Computed values

[DFT (PBEsol)] GeSSe (C2), C2 ordered phase: hole effective mass (harmonic mean over directions) = 0.515 m_0, ΔE vs. I212121 order = 1.613 meV per atom
[revPBE] Sn2HfTiO6 (Amm2), +2.4% uniaxial strain along [001], other dimensions held: hole effective mass (harmonic mean over directions) = 0.529 m_0